Computed values

Crystal  Case  Method  Mo-Si bond length of the newly formed bond in the product [Å]
H-terminated Si(100)-(2×1) with one H per dimer atom  reaction Si-H* + Mo(NtBu)2(NMe2)2 → Si-Mo(NtBu)2(NMe2)* + HNMe2 (ligand exchange on a hydrogen-ended surface), 1.18 nm² cell  r2SCAN+rVV10  2.62